DFT results

Calculations on a neutral Cd-site vacancy (next to 2 S and 2 Se) in MgCd3S3Se (Cm) (48-atom simulation cell) with PBEsol (remark: doubtful: the moment doesn't fit the electron count, so bands are partly filled on this k-mesh) yield a total spin moment m_s of the cell of 0.756 μB and a largest on-site spin moment of 0.117 μB.

With DD-RSH-CAM, we obtain for a neutral In vacancy (next to 1 As, 2 P and 1 Sb) in In8P6AsSb (Amm2) (32-atom cell) (remark: doubtful) a total spin moment m_s of the cell of 0.250 μB and a largest on-site spin moment of 0.034 μB.

With r2SCAN, we obtain for neutral H at an interstitial site in NaBaGaF6 (P312) (27-atom simulation cell) a total spin moment m_s of the cell of 1 μB.

With AM05, we obtain for Y substituting for Mg in chalcopyrite MgSiAs2 (I-42d) (1 in 16) (remark: doubtful) a total spin moment m_s of the cell of 0.498 μB and a largest on-site spin moment of 0.128 μB.